compound  case  method  remark  bare-substrate work function [eV]
clean aluminum (111) surface  ordered monolayer of the carboxylic acid C8H8O2 (R-COOH → RCOO* + ½ H2, R = benzyl), 3.63 molecules/nm², 1 per cell  r2SCAN+rVV10 on rev-vdW-DF2 geometries  not checked against measurements  4.17
clean palladium (111) surface  ordered monolayer of the thiol C10H5F17S (R-SH → RS* + ½ H2, R = 1H,1H,2H,2H-perfluorodecyl), 2.54 molecules/nm², 1 per cell  optB88-vdW on rev-vdW-DF2 geometries  not checked against measurements; r2SCAN+rVV10's magnetism here may be an artefact; noisy by about 0.05 eV  5.58
clean rhenium (0001) surface  ordered monolayer of the carboxylic acid C13H26O2 (R-COOH → RCOO* + ½ H2, R = dodecyl), 3.81 molecules/nm², 1 per cell  optB88-vdW on rev-vdW-DF2 geometries  not checked against measurements; noisy by about 0.05 eV  5.26
bare RuO2(110)  ordered monolayer of the phosphonic acid C6H7O3P (R-PO(OH)2 → RPO3H* + H*, R = phenyl, H* on a surface anion), 5.1 molecules per nm², 2 per cell  rev-vdW-DF2  not checked against measurements; r2SCAN+rVV10's magnetism here may be an artefact  5.68
bare Ag(111)  ordered monolayer of the phosphonic acid C12H24F3O3P (R-PO(OH)2 → RPO3H* + ½ H2, R = 12,12,12-trifluorododecyl), 3.47 molecules per nm², 1 per cell  optB88-vdW on rev-vdW-DF2 geometries  not checked against measurements; noisy by about 0.05 eV  4.82
clean niobium (110) surface  ordered monolayer of the carboxylic acid C7H6O2 (R-COOH → RCOO* + ½ H2, R = phenyl), 3.72 molecules/nm², 2 per cell  rev-vdW-DF2  not checked against measurements  4.69
clean tantalum (110) surface  ordered monolayer of C6H6O (R-OH → RO* + ½ H2, R = phenyl), 5.21 molecules/nm², 2 per cell  optB88-vdW on rev-vdW-DF2 geometries  not checked against measurements; noisy by about 0.05 eV  4.99
clean β-Mo$_{2}$N(001)  ordered monolayer of the carboxylic acid C7H6O2 (R-COOH → RCOO* + ½ H2, R = phenyl), 3.69 molecules/nm², 2 per cell  r2SCAN+rVV10 on rev-vdW-DF2 geometries  not checked against measurements; r2SCAN+rVV10's magnetism here may be an artefact  3.80
clean molybdenum (110) surface  ordered monolayer of the carboxylic acid C12H22O2 (R-COOH → RCOO* + ½ H2, R = undec-10-enyl), 4.77 molecules/nm², 1 per cell  BEEF-vdW on rev-vdW-DF2 geometries  not checked against measurements  4.79
clean iridium (111) surface  ordered monolayer of the phosphonic acid C8H19O3P (R-PO(OH)2 → RPO3* + H2, R = octyl), 4.49 molecules/nm², 2 per cell  optB88-vdW on rev-vdW-DF2 geometries  not checked against measurements; noisy by about 0.05 eV  5.77
clean titanium (0001) surface  ordered monolayer of the carboxylic acid C5H10O2 (R-COOH → RCOO* + ½ H2, R = butyl), 4.49 molecules/nm², 1 per cell  rev-vdW-DF2  not checked against measurements; r2SCAN+rVV10's magnetism here may be an artefact  4.59
bare Cu(110)  ordered monolayer of the amine C10H6F17N (R-NH2 → RNH2*, R = 1H,1H,2H,2H-perfluorodecyl), 3.72 molecules per nm², 2 per cell  rev-vdW-DF2  not checked against measurements  4.73